α-cristobalite SiO2(101) with 4.9 single silanols per nm², band of the C-H stretch of CH bonded to two C and Hf (10 modes per cell) at the reacting site after the step O-H* + HfCp2Me2 → O-Hf(C5H5)2Me* + CH4, 1.6 nm² cell by DFT-PBEsol (remark: not checked against measurements; the product may have lower forms) -> IR intensity per cell from the dynamic dipole normal to the surface 6.7 km/mol
Si substituting for Cu at the coincidence interface of Al-terminated θ-CuAl2(001) with Ti(0001), one solute atom per 1.08 nm², matched at 3:15 surface cells, rotated by 15°, Ti strained by 0.1% and -3.6% by DFT (r2SCAN) (remark: this method missed its lab check; an idealized interface, with no sites tried inside the Ti; the partner has distorted; the host has moments that may be an artifact; the interface was relaxed in a higher electronic state; the conductor would break within itself first; the fracture surfaces are metastable) -> change in ideal work of separation per segregant atom, Rice-Wang thermodynamic model, segregant on the Ti fracture surface (negative if embrittling) 0.41 eV, areal change in interface separation energy caused by the solute, solute left on the Ti surface 0.06 J m-2
C [Fd-3m], Sn on C's site next to interstitial C, charge -2, Cs symmetry, local vibrational mode: the 4th highest of 6 found about its light atoms, mostly of atoms other than the defect's C by DFT (r2SCAN) (remark: the defect has a further local mode, which wasn't calculated) -> harmonic vibrational frequency 1452 cm-1, harmonic frequency with one ¹²C atom 1.32 Å from the defect's C replaced by ¹³C 1426 cm-1
CH3C(CH3)NCCH3* dissociation to CH3C(CH3)N* + CH3C* on NiAl(100)-Al by rev-vdW-DF2 (remark: not checked against measurements) -> Δ_rE for separately adsorbed species -0.93 eV
amorphous indium-zinc oxide (5:1 In:Zn), In atom (neighbours O at 2.10, 2.11, 2.16, 2.25 and 2.31 Å; H at 2.02 Å; nearest metal In at 3.23 Å; 2.02 Å from the defect) at an O vacancy holding one H (charge +1; as H on metal; the missing O was bonded to 4 In; nearest metals In at 2.1 Å, In at 2.2 Å, In at 2.2 Å, In at 2.4 Å and In at 3.8 Å) by HSE06 ΔSCF on r²SCAN geometries (remark: not checked against measurements; a learned potential made the glass; includes a lasting rearrangement of the glass; without the cell's charged background, about 0.2 eV higher per unit of positive charge) -> indium 3d core-level binding energy minus its mean value in the film without defects 0.00 eV
gas-phase dissociation Pt(OH)(acac)⁺ → Pt(OH)⁺ + acac, acac: acetylacetonato by ωB97M-V//ωB97X-D3(BJ) (remark: not checked against measurements) -> dissociation energy D_0 4.62 eV
Al(dmap)Cl2 adsorbed on Al-terminated Ni2Al3(10-11), dmap: 1-dimethylamino-2-propoxide by RPBE//rev-vdW-DF2 (remark: the same calculation in rev-vdW-DF2 missed its lab check on binding energies) -> harmonic free energy of adsorption at 10 Pa and 200 °C 0.69 eV, harmonic free energy of adsorption at 10 Pa and 300 °C 0.98 eV, harmonic free energy of adsorption at 10 Pa and 400 °C 1.26 eV
V_W in the near-interface region of amorphous HfO2 on a WS2 monolayer, 3.1 Å into the monolayer WS2 from interface 2, at a site bonded to 6 S, Fermi level at the VBM of monolayer WS2, against bcc W by r²SCAN+rVV10 (remark: one site in one model; not converged with the cell's size; not checked against measurements) -> E_form(q = +2) 6.16 eV, E_form(q = -4) 12.09 eV
the gas-phase silylation Cu(acac)2 + SiH2Cl2 → Cu(SiHCl2)(acac) + Hacac, Hacac: acetylacetone (enol), acac: acetylacetonate by r²SCAN-D4//ωB97X-D3(BJ) (remark: not checked against measurements) -> enthalpy change from reactants to products at 298 K 105.2 kJ/mol
a-InGaZnO4 with 6.9 surface OH sites per nm², band of the O-H stretch of weakly hydrogen-bonded OH bonded to Ga (one mode per cell) at the reacting site before the step O-H* + TiCl4 → O-TiCl3* + HCl, 1.2 nm² cell by rev-vdW-DF2 (remark: one small patch, and a learned potential made the glass) -> mean length of the bonds involved in the stretch 0.974 angstrom
SiF adsorbed on Ir(100) by rev-vdW-DF2 -> d(Si_ads–Ir_surf), shortest 2.43 angstrom, length of the F–Si bond in the adsorbed state 1.60 angstrom
single interstitial Ru atom in a-CaMgSi2O6, charge +3, mean over cells' lowest sites by DFT (r2SCAN) (remark: a learned potential made the glass) -> q_Bader(Ru) 1.55 e, spin moment of the whole cell (N↑ − N↓) 2 Bohr magnetons
In2O3 in the amorphous state, In atom (with a share of the trapped electrons; neighbours O at 2.11, 2.15, 2.24 and 2.38 Å; nearest metal In at 3.15 Å; 2.01 Å from the defect) at an O vacancy (charge 0; the missing O was bonded to 4 In; nearest metals In at 2.0 Å, In at 2.1 Å, In at 2.3 Å, In at 2.8 Å and In at 3.4 Å) by r²SCAN ΔSCF (remark: not checked against measurements; a learned potential made the glass; the structure isn't a minimum in HSE06; it may ionize in a larger cell) -> indium 3d core-level binding energy minus its mean value in the film without defects -0.16 eV
gas-phase dissociation YCl3(PMe3) → YCl2(PMe3) + Cl by B2GP-PLYP-D3(BJ)//ωB97X-D3(BJ) (remark: not checked against measurements) -> BDE(0 K) 5.81 eV
ZB AlN containing 8.33% strontium and 8.33% tin (cation basis), stress-free, one quasi-random Al40Sr4Sn4N48 cell by DFT (LDA) (remark: not checked against measurements) -> unit-cell edge length a 4.474 angstrom
gas-phase TS for protolytic formation of Ru(NH2)2F3 from Ru(NH2)F4 and NH3 with release of HF, doublet path by ωB97X-D3(BJ) -> length of the forming H–F bond 1.14 angstrom, Mayer bond order of the forming H-F bond 0.51
palladium silicide (Pd2Si) [P-62m], vacancy-mediated Au diffusion, on Pd's site, paired with a vacancy of Pd by optB86b-vdW on r²SCAN geometries (remark: the same calculation in r2SCAN missed its lab check) -> extrinsic diffusion activation energy (fixed vacancy concentration) 0.98 eV
CH3OH adsorbed on Mo(321) precovered with 1.2 PhEt per nm², 1.67 nm² cell, PhEt: ethylbenzene by RPBE//rev-vdW-DF2 (remark: the same calculation in rev-vdW-DF2 missed its lab check on clean surfaces) -> binding energy to the surface (negative if bound) -0.20 eV
reaction Si2Cl6* → 2 SiCl3* on Co/Si-terminated CoSi(100) precovered with 0.6 iPr-dad per nm², 1.56 nm² cell, iPr-dad: 1,4-diisopropyl-1,4-diazabutadiene by optB88-vdW//rev-vdW-DF2 (remark: the same calculation in rev-vdW-DF2 missed its lab check on clean surfaces' barriers; the saddle is mainly another motion than the bond's breaking; further bonds break past the saddle) -> TS energy vs. gas-phase reactant -1.60 eV
monoclinic (P21/c) Hf0.5Zr0.5O2 with Sc on 6.25% of the cation sites and P on 6.25% of the cation sites, stress-free, one quasi-random Hf14Zr14Sc2P2O64 cell by HSE06 on r²SCAN+rVV10 geometries (remark: not checked against measurements) -> relative energy (polar Pca2_1 phase = 0) -83.4 meV per formula unit
bulk PbF2 [Fm-3m], etch reaction PbF2(s) + PMe3(g) → PbF2(PMe3)(g) by HSE06-D3(BJ)//r²SCAN+rVV10 (remark: only r2SCAN+rVV10 has a lab check's verdict) -> overall reaction energy per atom removed 1.45 eV
a shorted capacitor of wurtzite Al0.86Sc0.14N (0001) between Mo-ended MoN(0001) electrodes, 8 cation planes thick, ordered alloy with zigzag chains of the rarer cation, NiAs-type MoN strained to fit the film, abrupt single-domain model by LDA on r²SCAN+rVV10 geometries (remark: the same calculation in HSE06 missed its lab check) -> E_C − E_F at the interface that the polarisation points away from 1.18 eV, electron Schottky barrier height with polarization pointing toward the interface 1.73 eV, hole barrier Φ_h at the interface with negative bound polarization charge 2.17 eV, Schottky barrier for holes Φ_Bp (P toward the contact) 1.62 eV
amorphous Ga-Zn oxide (Ga:Zn = 2:1), Ga atom (bonded to 5 O; 3.89 Å from the defect) at an O vacancy with one H 2.0 Å away (charge -1; as H on metal; the missing O was bonded to 2 Ga and 2 Zn; the metals nearest to the vacant site are Ga at 1.5 Å, Zn at 1.6 Å, Ga at 2.0 Å, Zn at 2.7 Å and Zn at 2.8 Å) by DFT (r2SCAN) (remark: such values missed their lab check; a learned potential made the glass; metals trap two of the electrons) -> NQCC C_Q for Ga-71 23.5 MHz, quadrupolar asymmetry parameter η_Q 0.29
α-alumina [R-3c], Y dopant on an Al site paired with H at an interstitial site, charge +1, atom: O with 1 H at 0.99 Å, 3 Al at 1.93 to 2.19 Å and 1 Y at 2.40 Å, 1.0 Å from the defect by r²SCAN ΔSCF (remark: such values missed their lab check) -> O 1s BE shift vs. pristine crystal 2.36 eV, initial-state O 1s binding-energy shift with respect to the pristine crystal 2.25 eV, ΔE_B(O 1s) due to final-state effects (vs. the pristine host) 0.11 eV